First-principles data

an O-vacancy defect near the HfO<sub>2</sub>(100) (orthorhombic)/Al<sub>2</sub>O<sub>3</sub> (amorphous) interface (0.1 Å into the orthorhombic HfO2 from interface 2, at a site bonded to 1 Al + 2 Hf, Fermi level at the VBM of orthorhombic HfO2, against O2 molecules) was studied in HISS (remark: one site in one model; not checked against measurements), where its defect formation energy in charge state +2 equals -3.14 eV, its defect formation energy in charge state +1 equals 2.19 eV, its defect formation energy in charge state 0 equals 6.86 eV and its defect formation energy in charge state -1 equals 13.16 eV. the oxygen interstitial (O_i) in the vicinity of the monolayer WSe<sub>2</sub>/a-HfO<sub>2</sub> interface (6.8 Å into the amorphous HfO2 from interface 2, bonded to 3 Hf at charge 0, bonded to 3 Hf at charge -2, Fermi level at the VBM of monolayer WSe2, against O2 molecules) was studied in r2SCAN+rVV10 (remark: one site in one model; the defect moves or rebonds away from this site; not checked against measurements), where its defect formation energy in charge state 0 equals 0.60 eV. Within r²SCAN, a single H trapped at an O vacancy in amorphous In–Mg–O with an In:Mg cation ratio of 5:1 (mean over sites, Fermi level at the conduction band minimum, against ½O2 and ½H2) (remark: a learned potential made the glass; not checked against measurements) is found to have a formation energy in charge state +1 of 2.77 eV. Within HISS, the O interstitial near the SiO<sub>2</sub>/4H-SiC(11-20) interface (1.7 Å into the 4H-SiC from interface 2, bonded to 3 Si at charge +2, bonded to 1 C + 1 Si at charge -2, Fermi level at the VBM of 4H-SiC, against O2 molecules) (remark: one site in one model; includes a wider rearrangement of the stack; the defect moves or rebonds away from this site; not checked against measurements) is found to have a defect formation energy in charge state +1 of -2.23 eV.